First-principles data

Crystal	Space group	Case	Method	Band gap (+) or band overlap (−) of the band structure used, in HSE06 with SOC [eV]
BaSrZnP₂	Cmc2₁, no. 36	temperature: 900, bands: hse06, doping: 19	r2SCAN's bands fitted to HSE06's (with spin-orbit coupling)	1.28